We ran DFT (r2SCAN) on configuration 19180a of 1 P and 1 H on Si(001) and found that its energy from the start is -2.40 eV.